Simulation summary

We ran PET-MAD-S 1.6 (machine-learned potential) on tetragonal AgCuSn (#139) and found that its elastic constant C44 is 6.18 GPa, its Poisson's ratio (Hill) is 0.413, its polycrystalline longitudinal elastic wave velocity vl is 3.344 km s⁻¹, its isotropic aggregate VS is 1.285 km s⁻¹ and its Debye temperature ΘD from the average sound velocity is 164.2 K.
When neutral Si on the N site (site 8 of 8) in monoclinic ordered Ge0.5Si2.5N4 (#6) (28-atom cell) is calculated with PBEsol, the total spin magnetic moment of the cell is 0.999 μ_B and the largest atomic spin magnetic moment is 0.230 μ_B.
When a neutral missing Mg atom in cubic ordered Mg0.75Zn0.25O (#221) (32-atom cell) is calculated with RPBE (remark: doubtful: the moment doesn't fit the electron count, so bands are partly filled on this k-mesh), the total spin magnetic moment of the cell is 1.034 μ_B and the largest atomic spin magnetic moment is 0.068 μ_B.
We ran PET-OMat-S (machine-learned potential) on Mn substituting for Mg in NiAs-type MgS (1 in 18) and found that its substitution energy E_sub is 1.84 eV.
We ran r2SCAN+rVV10 on neutral P on the Ga site (site 2 of 4) in triclinic Al2Ga4P3As3 (#1) (36-atom cell, from the pure elements) (remark: doubtful: it includes the strain energy of another functional's geometry) and found that its ΔEf is 2.99 eV.
We ran HSE06@PBE on LiBGeO4 (I-4) and found that its theoretical direct gap Eg,dir is 6.704 eV.
We ran PBEsol on the (110) surface of zinc-blende Si0.5Ge0.5 (5.9 Å film, hydrogen-capped) and found that its electron affinity χ is 3.23 eV.
When trigonal W2MoCrN4 (#164) is calculated with PBEsol (remark: doubtful), the unit cell dimension a is 2.823 Å and the unit-cell parameter c is 11.03 Å.
When C substituting for N (site 2 of 7) in In5GaAlN7 (Cm) (1 in 21) is calculated with optB88-vdW (remark: doubtful: it includes the strain energy of another functional's geometry), the substitution energy E_sub is 3.40 eV.
We ran LDA on Mn substituting for Cu (site 1 of 2) in kesterite-type Cu2ZnGeSe4 (10% Mn) and found that its unit cell dimension a is 5.520 Å, its unit-cell parameter c is 10.97 Å, its ⟨dNN⟩ (dopant site, 4-fold coordination) is 2.398 Å and its relative variation of the volume per atom is 0.940 %.
When the (11-20) surface of trigonal HfMoCN (#156) (4.4 Å film) is calculated with LDA, the specific surface energy is 3.15 J/m².
When the (11-20) surface of Al3PAsSb (P3m1) (8.2 Å film) is calculated with PBE+D3(BJ), the electron affinity χ is 4.26 eV.
We ran r2SCAN on C substituting for N (site 2 of 6) in trigonal Y3Sc2AlN6 (#156) (5.56% C) and found that its unit cell dimension a is 3.293 Å, its unit-cell parameter c is 16.08 Å, its ⟨dNN⟩ (dopant site, 6-fold coordination) is 2.431 Å and its relative variation of the volume per atom is 0.640 %.
We ran HSE06+D3(BJ) on the (110) surface of rock-salt CsCl (Fm-3m) (17.5 Å film) and found that its theoretical direct gap Eg,dir is 5.324 eV. Experiment gives bulk CsCl (CsCl type, Pm-3m) a band gap of 8.3 eV (mostly low-temperature values).
We ran LDA on a neutral H interstitial in NaI (Fm-3m) (32-atom cell, Na-rich) (remark: doubtful: it includes the strain energy of another functional's geometry) and found that its ΔEf is 1.90 eV.
We ran PBE on an ultrathin sheet of HfSSe and found that its unit cell dimension a is 3.705 Å and its separation of the outermost nuclei along the surface normal is 3.014 Å.